Calculated properties

the gas-phase dissociation MgMe2 → MgMe + CH3 | PBE0-D3(BJ)//ωB97X-D3(BJ) (remark: not checked against measurements) | bond dissociation energy at 0 K 2.56 eV
NaCl-type Al₀.₆₇Sc₀.₃₃N with Lu substituting 8.33% of the cations, relaxed lattice parameters and positions (zero stress), one Al₂₈Sc₁₆Lu₄N₄₈ SQS, no configurational averaging | r2SCAN meta-GGA (remark: the same calculation in HSE06 missed its lab check) | calculated band gap (counting any defect levels) 1.3 eV
alpha-Al₂O₃, Br_O, total spin moment of 1 μB in the +2 charge state and 0 μB in the +1 charge state, with a metastable structure in the +1 charge state | r2SCAN meta-GGA (remark: one charge is never the lowest (negative U); such energies were too low in their lab check) | vertical emission energy if radiative (electron capture at charge +2) 5.67 eV | vertical photoionization energy (hole release from charge +2) 1.48 eV
Ga-Zn-O in the amorphous phase (Ga:Zn at. ratio 1:1), O atom (neighbours Ga at 1.88 Å (which has 4 O), Ga at 1.91 Å (4 O), Zn at 2.13 Å (4 O), Zn at 2.28 Å (4 O); 2.75 Å from the defect) at interstitial H (charge -1; as H on metal; nearest metals Zn at 1.6 Å, Ga at 2.6 Å, Zn at 2.6 Å, Zn at 3.0 Å and Ga at 3.1 Å) | LAK on r2SCAN geometries (remark: such values missed their lab check; a learned potential made the glass; usually not the lowest form at this charge; the sign means little, as η is near 1) | quadrupole coupling C_Q of ¹⁷O -3.34 MHz | field-gradient asymmetry η 0.94